- Cs2KRhCl6 (Fm-3m), neutral Cl vacancy, 40-atom cell, from the pure elements: HSE06 (remark: doubtful: it includes the strain energy of another functional's geometry) formation energy 2.00 eV
- monoclinic CuZnP₂O₇ (C2, #5), point defect F_O (site 1 of 4), sublattice concentration 1/28: r2SCAN (remark: doubtful: the cell's symmetry or starting geometry may have kept it from a lower structure) calculated gap between filled and empty levels 0.000 eV
- monoclinic SnSi₃C (Cm, #8): PBEsol reflectance at 589 nm 49.41 %, refractive index at 589 nm 3.924, extinction coefficient at 589 nm 2.603, refractive index at 193 nm 1.217, extinction coefficient at 193 nm 2.474
- orthorhombic lead tetraborate (Pmn2₁, #31), point defect P_O (site 1 of 4), sublattice concentration 1/28: PBEsol net spin moment of the cell 1 μB, largest spin moment on one atom 0.284 μB
- trigonal ordered InTe₀.₅Se₀.₅ (P-3m1, #164), nanosheet, 1L: r2SCAN+D3(BJ) formation energy -0.48 eV/atom
- Mg3Zr (P4/mmm), neutral Mg vacancy (next to 12 Mg), 48-atom cell: PBEsol density of states within about 0.4 eV of the Fermi level 0.658 states/eV per atom
- Hf3Ti3Ge2Si (P31m), neutral Hf-on-Ti antisite, 27-atom cell, from the pure elements: r2SCAN formation energy 0.41 eV
- Cs2ScCoBr6 (P-3m1): PBEsol volume 30.2 Å³/atom
- tetragonal SrLa₂S₂F₄ (I4/mmm, #139), point defect As_S, sublattice concentration 1/8: HSE06 lattice constant a 4.065 Å, lattice constant c 19.91 Å, mean distance from the doped site to its 9 nearest neighbours 3.100 Å, change in volume per atom 1.139 %
- Ag3MnF7, (010) film, about 11 Å thick (on the ordered crystal's own axes): HSE06 net magnetic moment 0.27 μB/atom
- La4Ni3Sb8 (P-4m2): PET-OMat-S (machine-learned potential) formation energy -0.79 eV/atom
- BaPdNiGa (R3m): PBEsol lowest optical phonon at the zone centre (negative if imaginary) 52.33 cm⁻¹
- orthorhombic RbC (Pnma, #62), neutral point defect Heᵢ, 32-atom simulation cell, Rb-rich chemical potentials: r2SCAN formation energy 0.26 eV
- rhombohedral SbAsP₆ (R3, #146): PBEsol formation energy 0.08 eV/atom
- BeTlSbCl6 (P3): r2SCAN+rVV10 (remark: doubtful) mean electron effective mass 1.40 m_e
- Nb3Ru5B2 (P4/mbm): optB88-vdW density of states within about 0.4 eV of the Fermi level 0.341 states/eV per atom